Simulation summary

| Formula | Symmetry | System | Method | Remark | Result | measured |
|---|---|---|---|---|---|---|
| gray As | R-3m | sheet, 1 layer | HSE06 hybrid DFT | - | calculated band gap E_g 2.19 eV | bulk As (amorphous): band gap 1.18 eV (300 K) |
| ordered Na0.5Li0.5Ta0.5Nb0.5O3 | R3, #146 | - | DFT-LDA | - | mean atomic volume 10.9 A^3/atom | - |
| ordered Hf0.5Zr0.5N | P4/mmm, #123 | - | DFT-LDA | - | θ_D^el 588.4 K | - |
| ordered W0.5Mo0.5S0.5Se1.5 | Cm, #8 | freestanding sheet, 2 ML | HSE06@PBE | - | calculated lowest direct band-gap energy E_dir 1.916 eV | - |
| PbRu3O8 | C2/m, #12 | antimony substituting for ruthenium (site 2 of 2), 1 of 6 replaced | DFT (PBEsol) | - | length of lattice vector a 9.115 Å; cell parameter along the b axis 6.464 Å; c lattice constant 4.701 Å; mean distance between the dopant and its 6 nearest neighbours 1.996 Å; volume change per atom 2.122 % | - |
| Ti2NP | R-3m | - | optB88-vdW | doubtful: the average over energy may be far from the value at the Fermi level itself, and can even change the other way | density of states within about 0.4 eV of the Fermi energy 0.458 states/eV per atom | - |
| Ti2Ag | I4/mmm, #139 | (110) surface plane, 16.1 Å thick film | EAM (force field) | - | surface energy per unit area 1.27 J/m^2 | - |
| HfZrTi2O8 | P2 | - | DFT (PBE) | - | calculated band gap E_g 2.78 eV | - |
| Na9SbP2 | Immm, #71 | - | revPBE+D3 | - | G_Hill 12.31 GPa; Young's modulus E in the Hill approximation 30.53 GPa; maximum zone-centre vibrational frequency of the computational cell 239.3 cm-1; Poisson's ratio (Hill) 0.240; speed of sound (longitudinal, polycrystalline) 3.901 km s⁻¹; transverse elastic wave velocity in the polycrystal 2.282 km s⁻¹ | - |
| PtPd3Ni2Si3 | Amm2, #38 | (010) surface plane, 5.3 Å thick film | DFT (PBEsol) | - | E_vac − E_F 4.74 eV | - |
| Li2ZnGeO4 | C2/m, #12 | (010) surface plane, 5.8 Å thick film | HSE06@PBE | - | calculated band gap E_g 4.46 eV | - |
| MnSiSb2 | P3m1, #156 | (11-20) surface plane, 8.1 Å thick film | PET-OMat-S (machine-learned potential) | - | surface energy per unit area 0.18 J/m^2 | - |